First-principles data

Compound, Symmetry, Theory, Bulk elastic modulus [GPa]
Y3InS, Pm-3m, PET-MAD-S 1.6 (machine-learned potential), 73
Y2VBiO8, "I-4m2, #119", PET-OMAD-S (machine-learned potential), 122
SrCoO6Cl, "P312, #149", PET-OMat-S (machine-learned potential), 111
SrPt3Tl2, "P6/mmm, #191", PBEsol, 116
HfTiRuZn, I4/mmm, HISS, 171
YTeF, "P6_3mc, #186", PBEsol, 62
CaCN2, "R-3m, #166", r2SCAN, 76
Ru2IrCuAl2, F222, PET-OMAD-S (machine-learned potential), 207